one Cu atom on free-standing monolayer 1T-HfSe2 with one Se vacancy in the upper face (at the transition state for passing through) was studied in r²SCAN+rVV10 (remark: the spin state depends on the k-mesh), where its Hirshfeld moment of Cu equals 0.00 μB and its net spin moment equals 1 μB.